| Formula | Symmetry | Method | Result |
|---|---|---|---|
| YZrCu | Cmcm | r2SCAN meta-GGA | formation enthalpy -0.11 eV/atom |
| FeNiRh2 | I4/mmm | r2SCAN meta-GGA | interband ε2 at 0.5 eV 125; interband ε2 at 0.75 eV 117; interband ε2 at 1 eV 100; interband ε2 at 1.25 eV 65; interband ε2 at 1.5 eV 51; interband ε2 at 2 eV 37 |
| BaBiIO6 | P312 | r2SCAN meta-GGA | principal EFG component Vzz at the O site 14.0 ×10²¹ V/m²; O-site field-gradient asymmetry parameter 0.26; magnitude of the O quadrupole coupling constant 8.65 MHz; highest O NQR frequency 2.56 MHz |
| Ce2AuP2O | P-1 | r2SCAN meta-GGA | VBM offset between the two spin channels 0.12 eV; opposite-spin conduction band edge above the CBM 0.06 eV |